Calculated properties

Formula & Symmetry & Functional & Contraction due to the RPA correction [%] \\
\hline
RbSbF6 & R-3 & derived from r2SCAN and from the RPA on the volume (on r2SCAN's orbitals) & 1.4 \\